Computed values

Within r2SCAN+rVV10, MgAg$_3$Sn (space group Cmcm) is found to have a volume of 18.6 Å³ per atom.

Mg$_3$Zn$_2$Te$_5$ (space group I$\bar{4}$m2) was studied in r2SCAN+rVV10, where its volume equals 31.2 Å³ per atom.

Mg$_3$Ga$_3$N$_5$ (space group P$\bar{1}$) was studied in r2SCAN, where its volume equals 11.8 Å³ per atom.

RbClF (space group I4/mmm) was studied in PBE0, where its volume equals 25.6 Å³ per atom.